DFT results

When LaAmBr4 (space group C2/c, #15) is calculated with r2SCAN+rVV10, the average QTAIM atomic volume of La is 22.8 Å³, the average QTAIM atomic volume of Am is 23.7 Å³ and the average QTAIM atomic volume of Br is 34.3 Å³.
We ran r2SCAN+rVV10 on K6SrCl8 (space group Fm-3m) and found that its n(K 3p) per atom summed over filled states is 6.0, its occupied K 3p band center relative to the valence band maximum is -10.77 eV, its n(Cl 3p) per atom summed over filled states is 5.8 and its occupied Cl 3p band center relative to the valence band maximum is -0.46 eV.
We ran HSE06 hybrid DFT on C14H18F4I2N2S2 (space group P-1, #2) and found that its computed Eg is 4.23 eV.
We ran r2SCAN meta-GGA on Ni2Pt (space group C2/m) and found that its computed Eg is 0.00 eV.
When Cs2CrBr6 (space group Fm-3m) is calculated with r2SCAN+U+rVV10, the electric field gradient Vzz at Cs is -0.01 ×10²¹ V/m², the electric field gradient Vzz at Cr is 0.00 ×10²¹ V/m², the electric field gradient Vzz at Br is 14.7 ×10²¹ V/m², the EFG asymmetry parameter η at the Br site is 0.01, the magnitude of CQ(Br) is 109 MHz and the maximum bromine nuclear quadrupole resonance (NQR) frequency is 54.7 MHz.
We ran r2SCAN+rVV10 on NiV2Se6 (space group C2/m, #12) and found that its unscreened Drude plasma energy is 1.96 eV, its unscreened plasma energy (minimum over polarisation directions) is 0.59 eV, its lowest volume plasmon energy Ep is 20.84 eV, its solar energy absorption of an opaque layer is 57 %, its light transmittance τv of a 10 nm layer is 32 % and its spectral width of the indefinite-permittivity range is 0.06 eV.
We ran r2SCAN+U+rVV10 on CoOs2F12 (space group P-1) and found that its electron mass 11° off the a-axis is 12 mₑ and its me* at 17° from b is 22 mₑ.
We ran HSE06 hybrid DFT on RbSi (space group I41/acd, #142) and found that its computed Eg is 1.73 eV.